Calculated properties

compound  system  theory  remark  result
clean (100) surface of TiN  reaction CF3C2H4SH → C3H4F3S* + H* (by S-H scission, on the surface's metal atoms), 1.16 nm² periodic slab model  r2SCAN+rVV10  a structure isn't fully relaxed  Bader charge of the reacting S atom at the transition state -0.31 e; Bader charge of the reacting H atom at the transition state -0.20 e
a-Al$_{2}$O$_{3}$ slab with 7.2 surface OH per nm²  reaction [CH3S]* + Mo(CO)6 → [CH3S]Mo(CO)5* + CO at a full inhibitor layer of methanethiol (bound by MeSH + OH* → CH3S* + H2O; 4.5 per nm²), 1.11 nm² periodic slab model  r2SCAN+rVV10  one patch of a glass that a learned potential made; the slab has a lower form  Bader charge of the reacting S atom at the transition state -0.77 e; Bader charge of the reacting Mo atom at the transition state 1.42 e; Bader charge of the reacting C atom at the transition state 1.13 e
clean Ru(0001) surface  reaction C2H5S* → C2H4 + SH* at a full inhibitor layer of ethanethiol (bound by EtSH → C2H5S* + ½ H2; 6.3 per nm²), 1.57 nm² periodic slab model  r2SCAN+rVV10  the saddle covers only part of the step  Bader charge of the reacting S atom at the transition state -0.53 e; Bader charge of the reacting H atom at the transition state 0.15 e